tetragonal indium(II) telluride (space group I4/mcm, no. 140), niobium atom occupying an indium lattice site (10-fold site), 1 in 16
functional: r2SCAN
remark: doubtful: the cell's symmetry or starting geometry may have kept it from a lower structure
avg. dopant–NN distance (10 neighbors): 3.280 Å
ΔV/V (per-atom volumes): -5.994 %